According to LAK on r2SCAN geometries, an In atom (neighbours O at 2.06, 2.12, 2.12, 2.13 and 2.21 Å; H at 2.14 Å; nearest metal Zn at 3.03 Å; 2.14 Å from the defect) at an O vacancy holding two H (charge +1; as two H on metals; the missing O was bonded to 2 In and 2 Zn; nearest metals In at 2.0 Å, In at 2.2 Å, Zn at 2.2 Å, Zn at 2.3 Å and Ga at 3.4 Å) in amorphous InGaZnO4 with a low mass density of 5.24 g cm⁻³ (remark: a learned potential made the glass; the isotropic part lacks core polarization; this form is never the stable one in HSE06) has an isotropic ¹¹⁵In hyperfine coupling of -52.5 MHz, a principal ¹¹⁵In hyperfine value (smallest in size) of -50.8 MHz, a principal ¹¹⁵In hyperfine value (middle in size) of -52.9 MHz and a principal ¹¹⁵In hyperfine value (largest in size) of -53.8 MHz.